DFT results

formula & symmetry & system & functional & remark & result \\
\hline
Sn3GeO8 & P-4m2 & +1% biaxial strain in the (110) plane & DFT-PBEsol & - & energy relative to the unstrained cell 1.510 meV/atom; mean in-plane stress, positive in tension 1.859 GPa \\
chalcopyrite silver indium disulfide & - & shear strain of +3% between the [100] and [001] directions & optB88-vdW & - & energy relative to the unstrained cell 1.289 meV/atom; shear stress 0.539 GPa \\
WCd2MgO6 & R3, no. 146 & shear strain of +3% between the [0001] and [11-20] directions & DFT-PBEsol & - & energy relative to the unstrained cell 2.133 meV/atom; shear stress 1.967 GPa \\
Ge2SeTe & R3m, no. 160 & (0001) in-plane biaxial strain of +3%, no out-of-plane cell relaxation & DFT (LDA) & - & energy relative to the unstrained cell 15.88 meV/atom; mean in-plane stress, positive in tension 3.163 GPa \\
BeCu2SnTe4 & I-4 & -2.4% uniaxial strain along [100] & DFT-r2SCAN & - & energy relative to the unstrained cell 2.358 meV/atom; uniaxial stress, positive in tension -1.136 GPa \\
YbCo2 & Fd-3m & +1% biaxial strain in the (001) plane & DFT (LDA) & doubtful & energy relative to the unstrained cell 0.919 meV/atom; mean in-plane stress, positive in tension 1.192 GPa \\
SnSi2Ge3 & I-4m2, no. 119 & uniaxial strain ε = -1% along [001] & DFT-r2SCAN & - & energy relative to the unstrained cell 0.776 meV/atom; uniaxial stress, positive in tension -0.992 GPa \\
chalcopyrite copper aluminium disulphide & - & (110)-plane biaxial strain: +1.5% & DFT-r2SCAN & - & energy relative to the unstrained cell 4.137 meV/atom; mean in-plane stress, positive in tension 2.386 GPa \\
SnHgYb & P6_3mc, no. 186 & (0001)-plane biaxial strain: +1% & DFT-r2SCAN & - & energy relative to the unstrained cell 2.070 meV/atom; mean in-plane stress, positive in tension 1.246 GPa \\
TaSr2NO3 & Cmcm, no. 63 & (010) in-plane biaxial strain of -3.6%, no out-of-plane cell relaxation & DFT-r2SCAN & doubtful: two programs disagree under PBEsol & energy relative to the unstrained cell 44.58 meV/atom \\
potassium aurate(III) & Cmcm, no. 63 & (001)-plane biaxial strain: -0.75% & optPBE-vdW & - & energy relative to the unstrained cell 0.681 meV/atom; mean in-plane stress, positive in tension -0.520 GPa \\
potassium hexafluoroarsenate(V) & R-3, no. 148 & uniaxial [0001] strain of +3%, laterally clamped & DFT-PBEsol & - & energy relative to the unstrained cell 1.144 meV/atom; uniaxial stress, positive in tension 0.764 GPa \\
tricobalt nitride & P6_322, no. 182 & (11-20)-plane biaxial strain: -1.5% & PET-OMat-S (machine-learned potential) & - & energy relative to the unstrained cell 4.328 meV/atom; mean in-plane stress, positive in tension -4.918 GPa \\
Cu2InAlS4 & I-42m & -3% uniaxial strain along [001] & DFT-r2SCAN & - & energy relative to the unstrained cell 3.050 meV/atom; uniaxial stress, positive in tension -1.608 GPa \\
CaBi2O6 & P-31m & +1% biaxial strain in the (0001) plane & BLYP+D3(BJ) & doubtful: it relaxed to a cell whose proportions differ from the given one's by over 8% & energy relative to the unstrained cell 1.734 meV/atom; mean in-plane stress, positive in tension 1.794 GPa \\
InIrZrMg & F-43m, no. 216 & (001)-plane biaxial strain: -1.5% & DFT-PBEsol & - & energy relative to the unstrained cell 2.555 meV/atom; mean in-plane stress, positive in tension -1.444 GPa \\
Pt2CsFr3H4 & Amm2, no. 38 & (100)-plane biaxial strain: +1.5% & DFT-r2SCAN & - & energy relative to the unstrained cell 1.177 meV/atom; mean in-plane stress, positive in tension 0.450 GPa \\
CaSn2 & P-3m1 & +1.5% uniaxial strain along [11-20] & DFT-PBEsol & - & energy relative to the unstrained cell 0.386 meV/atom; uniaxial stress, positive in tension 0.417 GPa \\
Be2Cd2MgTe5 & I-4m2, no. 119 & shear strain of +3.38% between the [001] and [110] directions & PET-OMat-S (machine-learned potential) & - & energy relative to the unstrained cell 2.312 meV/atom; shear stress 0.712 GPa \\
Ag2CaBaAs2 & P-3m1, no. 164 & (11-20)-plane biaxial strain: -1% & PET-MAD-S 1.6 (machine-learned potential) & - & energy relative to the unstrained cell 1.651 meV/atom; mean in-plane stress, positive in tension -1.062 GPa \\
monoclinic Cu2GeS3 & Cc & -0.8% uniaxial strain along [001] & r2SCAN+D3(BJ) & - & energy relative to the unstrained cell 0.353 meV/atom; uniaxial stress, positive in tension -0.786 GPa \\
beta-cristobalite SiO2 & I-42d & +3% shear strain between [110] and [001] & DFT-r2SCAN & - & energy relative to the unstrained cell 1.219 meV/atom; shear stress 0.725 GPa \\
2H-tungsten(IV) sulfide & - & (0001)-plane biaxial strain: +1.5% & vdW-DF3-opt2 & - & energy relative to the unstrained cell 6.665 meV/atom; mean in-plane stress, positive in tension 4.191 GPa \\
Cd3ZnSSe2Te & Cm, no. 8 & uniaxial strain ε = +2% along [010] & DFT-r2SCAN & - & energy relative to the unstrained cell 1.646 meV/atom; uniaxial stress, positive in tension 0.944 GPa \\
Zn2SSe & P-4m2, no. 115 & (001)-plane biaxial strain: +0.8% & DFT-r2SCAN & - & energy relative to the unstrained cell 0.729 meV/atom; mean in-plane stress, positive in tension 0.685 GPa \\
Pd2MgCa2 & Immm, no. 71 & (001)-plane biaxial strain: +0.8% & PET-OMAD-S (machine-learned potential) & - & energy relative to the unstrained cell 1.046 meV/atom; mean in-plane stress, positive in tension 0.940 GPa \\
Ag2AsS3 & Imm2, no. 44 & (100) in-plane biaxial strain of -4.5%, no out-of-plane cell relaxation & DFT (LDA) & - & energy relative to the unstrained cell 36.85 meV/atom; mean in-plane stress, positive in tension -6.663 GPa \\
Na2LiRhH6 & P-3m1 & +0.8% biaxial strain in the (0001) plane & PET-MAD-S 1.6 (machine-learned potential) & - & energy relative to the unstrained cell 0.296 meV/atom; mean in-plane stress, positive in tension 0.485 GPa \\
PbTl2HgBr4 & C2/m, no. 12 & (010)-plane biaxial strain: -0.75% & PET-OMat-S (machine-learned potential) & - & energy relative to the unstrained cell 0.243 meV/atom; mean in-plane stress, positive in tension -0.146 GPa \\
Ca3GaO & Pm-3m & +0.8% biaxial strain in the (001) plane & DFT-r2SCAN & doubtful: the k-mesh, or the interpolation on it, may be too coarse & energy relative to the unstrained cell 0.813 meV/atom; mean in-plane stress, positive in tension 0.731 GPa \\
Al4YSr & F-43m, no. 216 & (110) in-plane biaxial strain of +1%, no out-of-plane cell relaxation & PET-OMAD-S (machine-learned potential) & - & energy relative to the unstrained cell 1.895 meV/atom; mean in-plane stress, positive in tension 1.433 GPa \\
HfCs2Cl4Br2 & C2/m, no. 12 & (100)-plane biaxial strain: +1% & optB88-vdW & - & energy relative to the unstrained cell 0.639 meV/atom; mean in-plane stress, positive in tension 0.314 GPa \\